Calculated properties

Formula & Symmetry & Case & Theory & Remark & Result \\
\hline
lutetium niobium oxide Lu$_3$NbO$_7$ & Cmcm, No. 63 & - & AK13 & doubtful & conduction-band effective mass 1.74 m0 \\
Ir-Rh-Al compound IrRhAl$_2$ & Fm$\bar{3}$m, No. 225 & - & DFT-LDA & - & electronic density of states near the Fermi level (within about 0.2 eV) 0.340 states/eV per atom; average band velocity magnitude at E$_F$ 4.412 10⁵ m/s \\
AlInGa6Te6Se2 & #8 & - & OFR2 & - & conduction-band effective mass 0.34 m0 \\
palladium gold antimonide Pd$_{12}$Au$_3$Sb & P4/mmm, No. 123 & neutral point defect $\mathrm{Sb_{Pd}}$ (site 3 of 5), 32-atom supercell, referenced to the pure elements & DFT (PBEsol) & - & E$_f$ -1.12 eV \\